Calculated properties

## ZnGaAlGeN4 (space group Pc), temperature: 300, bands: hse06, doping: 19
Boltzmann transport at a constant relaxation time (r2SCAN's bands fitted to HSE06's, with spin-orbit coupling) results
S (n_e = 10¹⁹ cm⁻³, T = 300 K, constant τ): -138 μV K⁻¹
conductivity effective mass m*_c for 10¹⁹ cm⁻³ n-type doping at room temperature: 0.26 mₑ
N_v*K* for 10¹⁹ electrons/cm³ at room temperature: 1.0
power factor S²σ at optimal electron doping at room temperature for a relaxation time of 10 fs: 2.1 μW/(cm K²)
maximum n-type power factor along the best axis at room temperature (τ = 10 fs): 2.2 μW/(cm K²)
n-type PF_best/PF_worst at room temperature and the optimal doping for the best axis: 1.1

## Cu4Tl3KO4 (space group Cm), temperature: 300, bands: hse06, doping: 19
Boltzmann transport at a constant relaxation time (r2SCAN's bands fitted to HSE06's, with spin-orbit coupling) results
S (n_e = 10¹⁹ cm⁻³, T = 300 K, constant τ): -222 μV K⁻¹
conductivity effective mass m*_c for 10¹⁹ cm⁻³ n-type doping at room temperature: 0.52 mₑ
N_v*K* for 10¹⁹ electrons/cm³ at room temperature: 1.0
power factor S²σ at optimal electron doping at room temperature for a relaxation time of 10 fs: 3.1 μW/(cm K²)
maximum n-type power factor along the best axis at room temperature (τ = 10 fs): 4.2 μW/(cm K²)
n-type PF_best/PF_worst at room temperature and the optimal doping for the best axis: 2.0

## InKSb3P (space group Pnma), temperature: 300, doping: 19
a constant relaxation time in r2SCAN with spin-orbit coupling results
S (n_e = 10¹⁹ cm⁻³, T = 300 K, constant τ): -323 μV K⁻¹
thermopower at room temperature for 10¹⁹ cm⁻³ hole doping within the constant scattering time approximation: 223 μV K⁻¹